At the r²SCAN+rVV10 level, Cu1 K2 Se4 Ta1 in Fddd shows a B_0 of 23 GPa.

At the r²SCAN level, Pr3Cu4Si4 in Immm shows an absorption length at 30.4 nm (TDDFT) of 29.1 nm, an absorption length at 58.4 nm (TDDFT) of 18.3 nm, a reflectance at a wavelength of 30.4 nm from time-dependent density functional theory of 0.91 %, a reflectance at a wavelength of 58.4 nm from time-dependent density functional theory of 2.2 % and a ratio of the absorption depth at 30.4 nm to that at 58.4 nm of 1.59.

According to GW (G0W0@HSE06), In1 S1 Te1 in P21/c (start: HSE06) has a computed band gap of 0.80 eV.

According to Boltzmann equation in the hybrid HSE06, Li3CrV2O6 in C2/m has a HSE06 BTE fraction of phonon thermal conductivity arising from intermode tunneling at 300 K of 7.04 % and an average phonon broadening relative to mode frequency at 300 K from the BTE with the HSE06 hybrid functional of 2.51 %.

According to r²SCAN, zircon-type hafnium orthosilicate has a computed band gap of 5.96 eV. In the lab, HfSiO4 (amorphous) shows a band gap of 6.0 eV.

At the r²SCAN level, Ga1 La2 Ni3 in P63/mmc shows a B_0 of 85 GPa.

According to r²SCAN, thorium titanate (ThTi2O6) in C2/c has a ΔE_f of -3.61 eV/atom. In the lab, ThTi2O6 (brannerite, C2/m) shows a formation enthalpy of -3095 kJ/mol (drop solution calorimetry).

According to HSE06, HfSi2O6 in C2/c has a net magnetic moment μ of 0.00 μ_B/atom.